Simulation summary

rev-vdW-DF2 gives CHOH on Ru(0001) precovered with C5HF6O2 (hfac) at 1.3 per nm² (1.59 nm² cell, hfac: hexafluoroacetylacetonate) a closest C(ads)–Ru(surf) contact of 2.08 Å, a closest O(ads)–Ru(surf) contact of 2.20 Å, an adsorbate C–H bond length of 1.10 Å, an adsorbate C–O bond length of 1.46 Å and an adsorbate O–H bond length of 0.99 Å.